[IrCl4(H2O)2]⁻(aq) (octahedral, spin multiplicity 1) was studied in ωB97M-V/SMD//B3LYP-D4 with no outer waters, where its smallest Ir–Cl Wiberg bond index (WBI) equals 0.46, its maximum Ir–Cl Wiberg bond index equals 0.57 and its Wiberg bond index for Ir–O(aqua) equals 0.29.
[IrCl5(H2O)]2− in water (octahedral, spin multiplicity 1) was studied in ωB97M-V/SMD//B3LYP-D4 with no outer waters, where its smallest Ir–Cl Wiberg bond index (WBI) equals 0.45, its maximum Ir–Cl Wiberg bond index equals 0.56 and its Wiberg bond index for Ir–O(aqua) equals 0.28.